Calculated properties

Task: estimate the r²SCAN+D3(BJ) result for substitutional gallium on the palladium site (Ga_{Pd}) in PdNb₂S₄Se₂ (C2/m) (1 in 5).
Answer: lattice parameter a 12.18 Å, b lattice parameter 3.308 Å, c lattice constant 9.961 Å, average distance from the impurity site to the 4 nearest atoms 2.412 Å and change in average atomic volume 0.619 %